Simulation summary

ScHf$_{3}$Zr$_{2}$N$_{6}$ (C2/m, no. 12) by r2SCAN meta-GGA → C46 -15.0 GPa
MgZr$_{3}$O (Cmcm, no. 63) by r2SCAN meta-GGA → C11 248 GPa, C12 75.6 GPa, C13 67.8 GPa, C22 176 GPa, C23 54.8 GPa, C33 179 GPa
ScCuAuGa (F-43m) by r2SCAN meta-GGA → C11 130 GPa, C12 116 GPa, C44 38.5 GPa
Ba$_{3}$Mn$_{2}$Ge$_{4}$O$_{14}$ (C2, no. 5) by r2SCAN+U → C46 -0.6 GPa
Pt$_{5}$Au$_{3}$ (Cmmm, no. 65) by r2SCAN meta-GGA → C44 67.0 GPa, C55 59.0 GPa, C66 48.3 GPa
Cu$_{2}$HgGeSe$_{3}$S (Cm, no. 8) by r2SCAN meta-GGA → C44 34.7 GPa, C55 34.8 GPa, C66 16.2 GPa, C15 -0.8 GPa, C25 0.2 GPa, C35 -1.2 GPa
Mn$_{2}$GaS$_{4}$ (Fd-3m, no. 227) by r2SCAN meta-GGA → C11 111 GPa, C12 70.8 GPa, C44 46.1 GPa
queitite (Pb$_{4}$Zn$_{2}$Si$_{3}$O$_{11}$(SO$_{4}$)) by r2SCAN meta-GGA → C44 20.6 GPa, C55 31.2 GPa, C66 30.6 GPa, C15 5.4 GPa, C25 -1.6 GPa, C35 -3.5 GPa
Ta$_{2}$RhSe$_{6}$ (C2/m, no. 12) by r2SCAN+rVV10 → C46 15.0 GPa
ScRhB$_{4}$ (Cmmm, no. 65) by r2SCAN meta-GGA → C44 157 GPa, C55 101 GPa, C66 178 GPa
Ti2Ir5Si (Pbam) by r2SCAN meta-GGA → C44 178 GPa, C55 184 GPa, C66 129 GPa
TiNbPt$_{2}$ (Cmmm, no. 65) by r2SCAN meta-GGA → C44 131 GPa, C55 49.5 GPa, C66 133 GPa